compound	case	functional	remark	out-of-plane IR intensity per cell [km/mol]
a-SiO2 surface at a coverage of 4.1 OH/nm²	band of the Si-O stretch of OH bonded to Si (mixed with the bend of OH bonded to Si; motion of the slab's own bonds; the higher in wavenumber of 2 such; one mode per cell) at the reacting site before the step O-SiHCl2* + H2O → O-SiHCl(OH)* + HCl (earlier: SiHCl3 binds at O-H and loses Cl as HCl), cell area 1.5 nm²	r2SCAN+rVV10	not checked against measurements; one small patch, and a learned potential made the glass	0.5